Computed values

According to r2SCAN+rVV10, hexagonal C(0001) on CaGeN2(100), coincidence cell 2 has a shortest nearest-neighbor distance across the interface of 2.81 Å and a potential step due to the interface dipole of -0.850 eV.
At the r2SCAN+rVV10 level, monolayer PtSe2 on Os(0001) shows an unrelaxed work of adhesion of 1.73 J/m2, an interlayer distance of 2.36 Å, a contact work function of 5.50 eV and a shift of the vacuum level caused by the 2D overlayer of -0.423 eV.